{"formula": "H-passivated Si(100)-2×1 surface made up of H–Si–Si–H dimers", "case": "band of the Hf-N stretch of N bonded to two C and Hf (mixed with the rock of CH3 bonded to N; 2 modes per cell) at the reacting site after the step Si-H* + HfCp(NMe2)3 → Si-Hf(C5H5)(NMe2)2* + HNMe2, slab model with a cell area of 1.2 nm²", "xc": "r²SCAN+rVV10", "remark": "not checked against measurements; this method's intensities are noisy on Si and Ge, and weak ones by twofold or more; the product may have lower forms", "absolute IR intensity A per cell (E-field perpendicular to the surface) [km/mol]": 0.5}